According to LAK, a (100)-oriented surface of monoclinic ordered RuSbTe0.5S0.5 (P21, no. 4) (thickness t = 11.9 Å) (remark: doubtful: it includes the strain energy of another functional's geometry) has a surface energy of 0.84 J/m2.